| compound | symmetry | case | method | remark | result |
|---|---|---|---|---|---|
| gaseous AlCl3(PMe3) | - | name: trichloro(trimethylphosphine)aluminium | binary-encounter-Bethe (BEB) theory on G0W0 levels//ωB97X-D3(BJ) | not checked against measurements | electron-impact ionization rate coefficient (Maxwellian electrons, kT = 2 eV) 5.3e-16 m³/s; electron-impact ionization rate coefficient (Maxwellian electrons, kT = 3 eV) 4.9e-15 m³/s; electron-impact ionization rate coefficient (Maxwellian electrons, kT = 5 eV) 3.5e-14 m³/s; electron-impact ionization rate coefficient (Maxwellian electrons, kT = 10 eV) 1.8e-13 m³/s |
| perovskite CaTiO3 with 1 Zn for Ti and 2 Ta for Ti in 8 formula units | - | lowest arrangement found, stress-free, space group P1 | r2SCAN+rVV10 | not checked against measurements | mean bond length of Ta 1.975 Å; shortest bond of Ta 1.929 Å; effective coordination number of Ta 5.9; largest displacement of Ta from its ideal site 0.01 Å; largest displacement of O from its ideal site 0.55 Å |
| bilayer of boron phosphide on WSSe (Se-W-S from the bottom) with its upper layer shifted 7/12 of the cell's long diagonal from AbA Ac stacking | - | sites lettered from the bottom, anions in capitals, strained to a common lattice, AbA Ba is at 1/3 | r2SCAN+rVV10 | not checked against measurements | energy relative to AbA Ba stacking -16.27 meV per unit cell; interlayer spacing between the facing atomic planes 3.427 Å; electrostatic potential step (vacuum above minus below) -553.8 mV |
| diamond (carbon) | - | substitutional zinc dopant, total magnetic moment 3 μB for q = +1 and 2 μB for q = 0 | DD-r2SCAN | the spin is unsure; such values missed their lab check | relaxation energy (charge +1, from the geometry of charge 0) 0.20 eV; Huang Rhys factor (charge +1, from the geometry of charge 0) 3.0; effective phonon energy (charge +1, along the +1/0 configuration coordinate) 69 meV; relaxation energy (charge 0, from the geometry of charge +1) 0.20 eV; Huang Rhys factor (charge 0, from the geometry of charge +1) 2.9; effective phonon energy (charge 0, along the +1/0 configuration coordinate) 68 meV |
| amorphous In-Ga-Zn oxide (In:Ga:Zn = 1:1:2) | - | O atom (of a hydroxyl; neighbours In at 2.18 Å (which has 6 O), In at 2.19 Å (6 O); H at 0.970 Å; 0.97 Å from the defect) at interstitial H (charge +1; as a hydroxyl; nearest metals In at 2.7 Å, In at 2.8 Å, Zn at 2.9 Å, Zn at 2.9 Å and Ga at 3.1 Å) | r2SCAN | such values missed their lab check; a learned potential made the glass | quadrupole coupling C_Q of ¹⁷O -6.56 MHz; field-gradient asymmetry η 0.74 |
| bismuth in place of an hafnium atom in amorphous Hf₄₁Si₁₁N₄₈ | - | sample mean, one value per site | r2SCAN | not checked against measurements; a learned potential made the glass | substitution energy (against bulk Bi and bulk Hf) 4.42 eV |
| 4H-SiC(0001), with one OH on each top Si atom | - | O atom (bonded to C and Al; accepting 2 H bonds from O) of intact adsorbed AlMe2(OiPr), coverage 1.02 per nm² | HSE06 ΔSCF on r2SCAN+rVV10 geometries | its lab check passed, but had no case like this; an idealized termination | core-level O 1s binding energy (from the vacuum level of the adsorbate-free surface, calibrated to one measured line) 536.11 eV |
| PtSi | Pnma | interstitial O | RPBE | not checked against measurements; a lower pair with a displaced host atom isn't counted; the crystal distorts easily, so it may depend on the cell; may depend on the cell's size | formation energy relative to that of O's most stable site (extreme Pt-rich limit, where a native defect costs no energy) 1.46 eV; formation energy relative to that of O's most stable site (extreme Si-rich limit, where a native defect costs no energy) 2.04 eV; formation energy relative to that of O's most stable site (chemical potentials midway between their two extremes) 1.75 eV |
| diamond cubic silicon | Fd-3m | substitutional sulfur dopant adjacent to a substitutional platinum dopant, charge -1, spin 1/2, about Cs symmetry, nucleus: Si with 4 Si at 2.36 to 2.37 Å, 3.83 Å from the atom with the most spin, mean of 2 alike | DD-PBE0 on HSE06 geometries | this charge is never the stable one | net spin on the atom (in its Voronoi cell) 0.045 electrons |
| Al(CH3CH(CH2)CH3)Cl2 adsorbed on Al/Cu-terminated η2-CuAl(001) (axes b < c < a) | - | - | rev-vdW-DF2 | - | shortest bond from adsorbate Al to surface Cu 2.37 Å; shortest bond from adsorbate Al to surface Al 3.03 Å; shortest bond from adsorbate Cl to surface Al 2.38 Å; Al-C bond length within the adsorbate 1.97 Å; longest C-C bond length within the adsorbate 1.54 Å; Al-Cl bond length within the adsorbate 2.35 Å |
| non-crystalline In-Zn oxide of metal composition In:Zn = 1:5 | - | O atom (neighbours Zn at 1.88 Å (which has 4 O), Zn at 1.92 Å (4 O), In at 2.09 Å (5 O)), non-defective cell, melt-quench realization 1, spectrum broadened by 1 eV, photon energies calibrated using the experimental ZnO peak | r2SCAN with half a core hole | not checked against measurements; a learned potential made the glass | peak cross-section of the O K-edge absorption (1st of 4 peaks) 0.90 Mb; peak cross-section of the O K-edge absorption (2nd of 4 peaks) 0.88 Mb; peak cross-section of the O K-edge absorption (3rd of 4 peaks) 0.67 Mb; peak cross-section of the O K-edge absorption (4th of 4 peaks) 0.52 Mb |
| antipolar orthorhombic (Pbca) ZrO2 with Si on 3.12% of the cation sites and Sn on 3.12% of the cation sites | - | stress-free, one quasi-random Zr30SiSnO64 cell | r2SCAN+rVV10 | not checked against measurements | energy relative to the polar Pca21 phase 2.0 meV per formula unit |
| amorphous In-Zn oxide (In:Zn = 2:1) | - | In atom (bonded to 6 O at 2.14 to 2.28 Å) (the lower in coupling of 2 such), defect-free, quenched sample 6 | LAK on r2SCAN geometries | such values missed their lab check, which had only other elements; a learned potential made the glass | quadrupole coupling C_Q of ¹¹⁵In -133 MHz |
| amorphous SiO₂ sandwiched between Mo(110) electrodes with 1.8 additional O atoms/nm² | - | O atom (bonded to 2 Si at 1.62 Å and 1 La at 2.91 Å; bonded to the added La; 3.8 Å into the amorphous SiO2 from the electrode's outer plane) at La on Mo's site (1.6 Å into the amorphous SiO2 from the electrode's outer plane) in a stack | r2SCAN ΔSCF | atoms' shifts narrowly missed their lab check; one small model of the interface; the stack has a lower, rebuilt form; includes a wider rearrangement of the stack; atoms move off their sites; the oxide's binding energies are probably too high | core-level O 1s binding energy (from the Fermi level, calibrated to one measured line) 533.08 eV |
| single Zr atom on freestanding 1H-MoSe₂ monolayer with one Se vacancy in the top Se layer | - | at its adsorption site for approach from above, sheet supercell of 80 atoms | HSE06+rVV10 on r2SCAN+rVV10 geometries | - | highest filled level relative to the vacuum (on the atom's side) -5.42 eV; lowest empty level relative to the vacuum (on the atom's side) -3.64 eV |
| H in-diffusion at the Mo/Si-terminated tetragonal MoSi₂(110) surface | - | 9.3 hydrogen adatoms per square nanometer (5 per cell), all left on the surface but the most weakly bound, which moves from its best buried site no deeper than 2.15 Å to its best site 2.15 to 4.3 Å deep | RPBE on rescaled rev-vdW-DF2 geometries | not checked against measurements | overall barrier (without zero-point energy) 0.59 eV |